DFT results

[PW91] TiMoCS in P-6m2 (remark: doubtful: it includes the strain energy of another functional's geometry): energy of formation = -0.82 eV/atom
[MACE-MPA-0 (machine-learned potential)] TaRuIrCo in Pmmm: energy of formation = -0.37 eV/atom
[LDA] CoPt₂PdSi₄ in Pm (remark: doubtful: it includes the strain energy of another functional's geometry): energy of formation = -0.69 eV/atom
[PBE] InGaP₂ in P3m1: energy of formation = -0.33 eV/atom
[revPBE] Co₃Pt₃Ni₂ in R3m (remark: doubtful: it includes the strain energy of another functional's geometry): energy of formation = 0.03 eV/atom
[r²SCAN] Fe3CoNi8 in P2/m (remark: doubtful: it includes the strain energy of another functional's geometry): energy of formation = -0.12 eV/atom
[PBE] YV₈Fe₄ in Fmmm: energy of formation = -0.06 eV/atom
[r²SCAN] LaRu3Si2 in P6/mmm (remark: doubtful: it includes the strain energy of another functional's geometry): energy of formation = -0.66 eV/atom